Calculated properties

According to PET-MAD-S 1.6 (machine-learned potential), SrAgIn in No. 189 has a bulk modulus B of 39 GPa.
According to PBEsol, MgTiO3 in No. 63 (keeping the MgSiO3 lattice) has a reciprocal of the direction-averaged inverse hole effective mass of 0.728 m₀, an arithmetic mean of the Voigt and Reuss shear moduli of 131.2 GPa, a modulus of elasticity (Hill average) of 350.0 GPa, an isotropic Poisson ratio (VRH) of 0.334 and a speed of sound (longitudinal, polycrystalline) of 10.39 km s⁻¹. When unstrained MgTiO3 (ilmenite structure, R-3) is measured, the longitudinal speed of sound is 8.38 km/s (polycrystal).
At the rVV10 level, Ir2ZnAl in No. 123 shows a calculated electronic band gap of 0.00 eV.
According to PBEsol, Mg5Zr4 in No. 139 (remark: without LO-TO splitting) has a highest optical phonon frequency at Γ of 245 1/cm.
At the PBEsol level, tetragonal SrHfO3 in No. 140 shows a formation enthalpy of -3.51 eV/atom. When SrHfO3 (monoclinic) is measured, the formation enthalpy is -1827 kJ/mol, or -3.787 eV/atom.
According to HSE06, NaAgI6 in No. 2 (biaxial ε∥ = +0.75%, (001) plane) has a calculated minimum vertical band gap of 0.884 eV, a strain energy per atom of 0.181 meV/atom and an average in-plane normal stress (+ tensile, − compressive) of 0.083 GPa.
At the HSE06 level, Y4AuZn in No. 123 shows a density of states within about 0.2 eV of the Fermi energy of 0.922 states/eV per atom.
According to rVV10, ScI3 in No. 63 has an energy difference ΔE with respect to the P63/m phase of -27.93 meV/atom.